Q: What does PBEsol on HSE06 geometries give for Ag on C's site in C [Fd-3m] (charge -2, spin 1/2, about Cs symmetry, nucleus: C with 3 C at 1.48 to 1.49 Å and 1 Ag at 1.91 Å, with the most spin)?
A: The A_iso(¹³C) is 37.2 MHz, the ¹³C anisotropic hyperfine parameter b (A∥ = a + 2b) is 36.5 MHz and the net spin within the atom's Voronoi cell is 0.291 electrons.

Task: estimate the PBEsol on HSE06 geometries result for Si on the C site adjacent to Ti incorporated on the Si sublattice in 4H-silicon carbide [P63mc] (4H polytype, charge +3, spin 1/2, on the quasi-cubic site of C and the quasi-cubic site of Si, about Cs symmetry, nucleus: C with 4 Si at 1.87 to 1.90 Å, 3.74 Å from the atom with the most spin, mean of 2 alike) (remark: the ground state is unsure).
Answer: A_iso(¹³C) 4.04 MHz, ¹³C anisotropic hyperfine parameter b (A∥ = a + 2b) 1.74 MHz and net spin within the atom's Voronoi cell 0.014 electrons